First-principles data

Q: What does DFT (PBEsol) give for the point defect V_Sb⁰ (5-fold site) in CuZr₂Sb₃ (space group P-4m2, No. 115) (24-atom cell, from the pure elements)?
A: The formation energy is 2.97 eV.